crystal & symmetry & case & method & remark & result \\
\hline
tetragonal zirconium oxide & - & Ar interstitial defect (Ar_i), each chemical potential set to the energy per atom of the pure element & rev-vdW-DF2 with HSE06 band edges & a lower state may be missing; not checked against measurements & E_form (EF at midgap) 7.09 eV; most stable charge state with the Fermi level at midgap 0.00 e \\
β-Si3N4(0001) surface with 6.0 NH2 and 6.0 NH groups per nm² & - & C atom (in C10H14IrO4; bonded to H and 2 C; one of 2 alike) of the adsorbed product of the step N-H* + Ir(acac)3 → N-Ir(acac)2* + Hacac, adsorption density 0.67 nm⁻² & PBEsol ΔSCF on r2SCAN+rVV10 geometries & not checked against measurements; the product may have lower forms; less sure, as electrons probably drifted into a level that the hole pulls down & core-level C 1s binding-energy shift (relative to C bonded to H and 2 C in gaseous Ir(acac)3) -0.78 eV \\
180° (100) wall between ferroelectric domains of Pca21 orthorhombic HfO2 & - & tetragonal displacement pattern conserved, polar layers translated by 1/2 unit cell, (εa, εb) = (0%, -3%) perpendicular to P & r2SCAN+rVV10 & not checked against measurements & DW energy 577.4 mJ/m²; energy barrier for collective wall migration by one step (O remains in its cation tetrahedron) 8.4 mJ/m²; critical electric field for barrier-free sideways motion of the whole domain boundary at 0 K, with no O leaving its cation tetrahedron 1.1 MV/cm; polarization discontinuity across the wall, O retained in its cation tetrahedron 118.8 μC/cm2; wall-normal expansion 13 pm \\
dissociation of adsorbed HF into F* and H* on Ir(111) at a F precoverage of 7.8 nm⁻² & - & slab cell with a surface area of 1.03 nm² & rev-vdW-DF2 & this method missed its lab check on clean surfaces' barriers; only an estimate, as no saddle converged; a reactant or product has no intact minimum & reverse barrier referenced to the products adsorbed separately 0.57 eV; TS energy vs. gas-phase reactant 0.48 eV; ΔETS relative to the clean surface (gas-phase reference for both) 0.15 eV \\
gaseous GaMe(AsH3) & - & name: (arsine)(methyl)gallium & ωB97M-V without VV10//ωB97X-D3(BJ) & not checked against measurements & isotropic static electronic polarizability 13.8 Å³ \\
c-Si (Fd-3m) at a substitutional Ge doping level of 3.9×10²⁰ cm⁻³ (atomic fraction 0.781%) & - & periodic dopants in charge state q = 0, undoped lattice parameters from r2SCAN, w/o SOC & TASK on r2SCAN geometries & not checked against measurements & electron–dopant scattering potential (rms matrix element × cell volume) for states 0.58 Å⁻¹ apart and 0.04 eV from the band edge 16 eV Å³ \\
B3-type AlN with Lu at 50% cation-site occupancy & - & fully relaxed, single Al24Lu24N48 SQS & LDA & not checked against measurements & cell length a 4.682 Å \\
freestanding (101)-oriented Hf0.5Zr0.5O2 thin film 8 cation layers thick, cut from the ferroelectric orthorhombic Pca2_1 phase & - & polarization along c, alternating Hf and Zr planes, 2 O per 37 Å² cell on each surface replaced by 2 F each & one-shot HSE06 on r2SCAN+rVV10 orbitals and geometries & not checked against measurements; it may have no barrier to the lower form; only metastable; the k-mesh can miss a band edge & ionization energy (IE) of the surface toward which the polarization points 8.53 eV; ionisation energy I of the surface with negative bound charge 10.34 eV; electron affinity χ of the positively poled surface 3.44 eV; EA of the negatively polarized surface 5.25 eV; calculated E_gap (counting any surface states) 5.09 eV \\
SiMe3Cl adsorbed on bare TiN(100) & - & coverage 0.86 per nm², intact & RPA@PBEsol//r2SCAN+rVV10 & not checked against measurements; at best metastable, as a reacted form is lower in r2SCAN+rVV10 & energy of adsorption, negative when adsorption is favorable -0.50 eV \\
amorphous phase of In-Ga-Zn-O with 1:2:1 cation stoichiometry & - & O atom (bonded to 2 In, 1 Ga and 1 Zn at 1.87 to 2.48 Å), quenched, defect-free, sample ID 1 & HSE06 on r2SCAN geometries & such values missed their lab check; a learned potential made the glass & C_Q (e²qQ/h) of ¹⁷O 3.55 MHz \\
Sn–O bond cleavage in Sn(OH)3-OSn(OH)3 (a cluster model of SnO2) by HF2⁻ in aqueous solution & - & no further explicit waters, etchant at 1 mol/L, a path on which the metal first binds the new group & ωB97M-V/C-PCM//B3LYP-D4 & this method missed its lab check; the change with temperature is unreliable; the metal has fewer neighbors than in many solids, so may react far more easily than its film; the metal may hold too few waters; with so few waters the separated reactants lie too high, so the etchant seems too reactive; ωB97M-V's barriers on metals are below measured ones; forms with a further bridge, which can be much lower, were left out & common logarithm of the transition-state theory (TST) rate per bond per second in 1 molar etchant at 80 °C -4.8 \\
pair of neutral Os and Au atoms in vacuum & - & for the lowest-energy unrestricted determinant found & scalar-relativistic CCSD(T) & less sure, as one determinant describes the pair poorly; unlike r2SCAN's & excess of α over β electrons at an interatomic distance of 2 Å 3 \\
gaseous tetrachlorooxomolybdenum (MoOCl4) & - & Mo atom (bonded to O and 4 Cl), isolated-molecule calculation & r2SCAN+rVV10 & - & bonded Mo–O distance 1.65 Å; bonded Mo–Cl distance 2.29 Å \\
Si(111), with one H on each top Si atom & - & C atom (in C2H5; bonded to 2 H and C, and to Si of the surface) of reacted C2H4 (turned into C2H5 (with H from the slab, on Si)), coverage 0.87 per nm² & HSE06 ΔSCF on r2SCAN+rVV10 geometries & other products may be lower & C 1s XPS binding energy referred to the vacuum level of the surface before adsorption and calibrated to a single measured peak 288.80 eV \\
tetragonal Cu8BaAs4 & I4/m & r2SCAN-relaxed structure & PBEsol + Boltzmann transport with a constant mean free path & not checked against measurements & transverse orbital magnetoresistance ratio averaged over three axes for field times mean free path of 100 T nm 2.0 %; transverse orbital magnetoresistance ratio averaged over three axes for field times mean free path of 1000 T nm 51 %; longitudinal orbital MR ratio [ρ(B) − ρ(0)]/ρ(0) at Bℓ = 100 T nm, three-axis mean 1.1 %; longitudinal orbital MR ratio [ρ(B) − ρ(0)]/ρ(0) at Bℓ = 1000 T nm, three-axis mean 21 % \\
cubic lead(II) selenide (PbSe) & Fm-3m & γ-line for a rigid shift of 1/2[1-10] on the (111) plane & LDA on r2SCAN geometries & not checked against measurements; the crystal is soft or unstable, so it depends on the cell's height & unstable stacking-fault energy, also relaxed sideways 364 mJ/m² \\
surface reaction SiH2N(C(CH3)(NCH3))(CH3)(ads) → Me-amd(ads) + SiH2(ads) on IrSi(011) (Si termination, b < a < c) & - & Me-amd: N,N'-dimethylacetamidinate & optB88-vdW//rev-vdW-DF2 & the same calculation in rev-vdW-DF2 missed its lab check & energy barrier for the surface reaction from the adsorbed initial state 0.62 eV \\
Cu & Fm-3m & free-standing 4.05 nm thick (110) film, 32 atomic layers & RPBE on rescaled r2SCAN geometries & not checked against measurements & formation energy per atom relative to the parent bulk crystal at 0 K 0.048 eV per atom; energy relative to bulk, normalised to the nominal surface area (T = 0 K) 1.28 J/m2 \\
pair of neutral Zr and In atoms in vacuum & - & lowest-lying state found, measured from the free-atom dissociation limit & scalar-relativistic LDA & not checked against measurements & interatomic potential at 2.2 Å -0.364 eV; interatomic potential at 2.4 Å -1.719 eV; interatomic potential at 2.6 Å -2.262 eV \\
Si substituting for Ru at the Σ7 (321)[-111] symmetric tilt grain boundary in CsCl-type RuAl & - & 1 solute atom per 1.00 nm² & RPBE & not checked against measurements & solute binding energy at the most stable site relative to a substitutional site in bulk RuAl, negative if bound -1.09 eV \\
a single Ru adatom on W(110) with Ir in a quarter of its top layer & - & - & r2SCAN+rVV10 & not checked against measurements; the added element's arrangement is assumed & hopping barrier along the easiest diffusion direction 0.972 eV \\
Ga on Al's site near the interface of amorphous Al2O3 on amorphous InGaZn4O7 & - & 2.0 Å into the amorphous Al2O3 from interface 1, at a site bonded to 4 O & HSE06 & one site in one model; shallow levels aren't counted & lowest-formation-energy charge state across the whole amorphous InGaZn4O7 band gap 0.00 e \\
CF adsorbed on silanol-terminated α-quartz SiO2(0001), 9.7 geminal Si–OH nm⁻² & - & undissociated, 0.70 molecules/nm² & r2SCAN+rVV10 & this method missed its lab check; at best metastable, as a reacted form is lower in r2SCAN+rVV10 & energy of adsorption, negative when adsorption is favorable -0.46 eV \\
clean Mo(110) & - & N atom (bonded to 3 H, and to Mo of the surface) of intact adsorbed NH3, adsorption density 0.89 nm⁻² & PBEsol ΔSCF on r2SCAN+rVV10 geometries & not checked against measurements & N 1s binding energy shift relative to N bonded to 3 H in gas-phase NH3, with the work function of the adsorbate-free surface added -0.72 eV \\